Computed values

CeMg2Si2-type BaPd2As2, r2SCAN structure / LAK + Boltzmann transport with a constant relaxation time (remark: the same calculation in r2SCAN missed its lab check on Hall coefficients for a constant mean free path) / normal Hall coefficient at 295 K (low field along a, negative for n-type conduction) 2.78 ×10⁻¹⁰ m³/C / initial slope dρ_H/dB of the ordinary Hall resistivity at 295 K for B ∥ c (negative if electron-like) -0.629 ×10⁻¹⁰ m³/C / ordinary RH at 295 K (low-field limit, directional average, negative if electron-like) 1.64 ×10⁻¹⁰ m³/C
amorphous In-Ga-Zn-O (In:Ga:Zn = 2:1:2), O atom (bonded to 1 In, 1 Ga and 1 Zn; 3.50 Å from the defect) at an O vacancy holding two H (charge 0; as two H on metals; the missing O was bonded to 2 In and 2 Zn; nearest metals In at 2.2 Å, In at 2.2 Å, Zn at 2.6 Å, Zn at 3.1 Å and In at 3.7 Å) / r²SCAN (remark: not checked against measurements; a learned potential made the glass; with the core hole its sign may differ) / initial-state oxygen 1s core-electron binding energy minus its mean value in the film without defects 0.06 eV / initial-state contribution to the O 1s binding energy shift, referenced to the same atom with no defect present 0.25 eV